LaCeCu2Ge2 (P-6m2), on the lattice of LaCeCu2Si2 by DFT (PBEsol) (remark: doubtful) => density of states within about 0.4 eV of the Fermi level 1.806 states/eV per atom
Pt3TiTeSe7 (P3m1, No. 156), pressurized to 1 GPa by MN15-L => density of states within about 0.4 eV of the Fermi level 0.314 states/eV per atom
ScTi2B6 (P6/mmm, No. 191) by DFT (r2SCAN) => density of states within about 0.4 eV of the Fermi level 0.190 states/eV per atom, shear modulus (Hill average) 251.3 GPa, Young's modulus (Hill average) 556.6 GPa, elastic constant C11 632.8 GPa, elastic constant C12 49.26 GPa, elastic constant C13 85.86 GPa
Ru3Pd3Al5Ge (Cmm2) by DFT (r2SCAN) => density of states within about 0.4 eV of the Fermi level 0.222 states/eV per atom
Ca2GaTe4 (P21/m) by GAM => density of states within about 0.4 eV of the Fermi level 0.104 states/eV per atom
Cd4Ag4Bi3Sb (I4mm) by optB86b-vdW => density of states within about 0.4 eV of the Fermi level 0.338 states/eV per atom
Sr8Ir4Fe3Co (R3m) by PBEsol+SOC => density of states within about 0.4 eV of the Fermi level 0.905 states/eV per atom, largest spin moment on one atom 2.175 μB, largest orbital moment on one atom, in size 0.062 μB
Fe3Au8 (C2/m, No. 12) by hybrid DFT (HSE06) => density of states within about 0.4 eV of the Fermi level 0.255 states/eV per atom, spin polarisation near the Fermi level -13.97 %, largest spin moment on one atom 3.632 μB
V11Cu (Immm) by DFT (r2SCAN) (remark: doubtful: the average over energy may be far from the value at the Fermi level itself, and can even change the other way) => density of states within about 0.4 eV of the Fermi level 1.188 states/eV per atom
Sb2As2Te3 (Pm), at 1.5 GPa by r2SCAN+D3(BJ) (remark: doubtful: the k-mesh, or the interpolation on it, may be too coarse) => density of states within about 0.4 eV of the Fermi level 0.163 states/eV per atom
RuCoNiAl3 (P3m1, No. 156) by DFT (PBEsol) => density of states within about 0.4 eV of the Fermi level 0.438 states/eV per atom
Cu2Ni2Al5Si3 (Fmm2, No. 42) by DFT (PBEsol) (remark: doubtful) => density of states within about 0.4 eV of the Fermi level 0.282 states/eV per atom
PdSe2 (Pa-3), at 6 GPa by SG4 => density of states within about 0.4 eV of the Fermi level 0.538 states/eV per atom
FeCoAl4O8 (F-43m, No. 216), cell parameters taken from CdCoAl4O8 by DFT (PBEsol) => density of states within about 0.4 eV of the Fermi level 0.391 states/eV per atom, spin polarisation near the Fermi level -100 %, largest spin moment on one atom 3.364 μB
LaAg3O4 (Pm-3n) by AM05 => density of states within about 0.4 eV of the Fermi level 0.342 states/eV per atom
Pt6Mn5Fe (C2/m, No. 12) by DFT (PBEsol) (remark: not the ground state) => density of states within about 0.4 eV of the Fermi level 1.024 states/eV per atom, spin polarisation near the Fermi level 0.51 %, largest spin moment on one atom 3.581 μB
ZrC12 (Fm-3m, No. 225) by HISS => density of states within about 0.4 eV of the Fermi level 0.286 states/eV per atom
La2BiTe (Cmme) by r2SCAN+SOC => density of states within about 0.4 eV of the Fermi level 0.518 states/eV per atom
InB3AsPSb2 (I2_12_12_1, No. 24) by DFT (PBEsol) => density of states within about 0.4 eV of the Fermi level 0.111 states/eV per atom
Mo3Al2C (P4132), -1.5% biaxial strain in the (110) plane by DFT (PBEsol) => density of states within about 0.4 eV of the Fermi level 0.646 states/eV per atom, energy relative to the unstrained cell 8.077 meV/atom, mean in-plane stress, positive in tension -6.633 GPa
Co3Au3Sn2 (Pm, No. 6) by DFT (r2SCAN) => density of states within about 0.4 eV of the Fermi level 0.562 states/eV per atom, largest spin moment on one atom 1.701 μB
NbW3S3Se5 (P3m1), at 3 GPa by r2SCAN+D3(BJ) => density of states within about 0.4 eV of the Fermi level 0.213 states/eV per atom
Pt7Co (I4/mmm, No. 139) by DFT (r2SCAN) (remark: not the ground state) => density of states within about 0.4 eV of the Fermi level 1.052 states/eV per atom, largest spin moment on one atom 2.344 μB
Pd6AuCu2Sn3 (Pmmm, No. 47), (010)-plane biaxial strain: -2.25%, cell clamped out of plane by DFT (r2SCAN) => density of states within about 0.4 eV of the Fermi level 0.416 states/eV per atom, energy relative to the unstrained cell 17.80 meV/atom, mean in-plane stress, positive in tension -8.563 GPa
V10CuAu (C2/m, No. 12), +3% shear deformation between [010] and [100] by DFT (r2SCAN) => density of states within about 0.4 eV of the Fermi level 1.019 states/eV per atom, energy relative to the unstrained cell 2.471 meV/atom, shear stress 1.986 GPa
InGa6N4As3 (R3m, No. 160), +0.5% biaxial strain parallel to (0001) by optPBE-vdW => density of states within about 0.4 eV of the Fermi level 0.106 states/eV per atom
Co7Al2 (P-3m1, No. 164), in the ferromagnetic phase by vdW-DF-C09 => density of states within about 0.4 eV of the Fermi level 1.295 states/eV per atom, spin polarisation near the Fermi level -68.82 %, largest spin moment on one atom 1.565 μB
ZrAgSb (Pnma) by DFT (PBEsol) => density of states within about 0.4 eV of the Fermi level 0.456 states/eV per atom
PdSnSe4 (P2_1/c, No. 14) by SCAN+rVV10 => density of states within about 0.4 eV of the Fermi level 0.318 states/eV per atom, energy relative to the C2/m structure 144.0 meV/atom
VSb3S8 (R-3m, No. 166) by r2SCAN+rVV10 => density of states within about 0.4 eV of the Fermi level 0.260 states/eV per atom, spin polarisation near the Fermi level 4.33 %, largest spin moment on one atom 1.803 μB
GdCo2Ge2 (I4/mmm), +1.5% shear strain between [001] and [100] by PBEsol+SOC => density of states within about 0.4 eV of the Fermi level 0.752 states/eV per atom, largest spin moment on one atom 6.772 μB, largest orbital moment on one atom, in size 0.049 μB
Ir4CuAuZn6 (P2/m, No. 10) by DFT (PBEsol) => density of states within about 0.4 eV of the Fermi level 0.276 states/eV per atom, energy relative to the C2/m order -6.032 meV/atom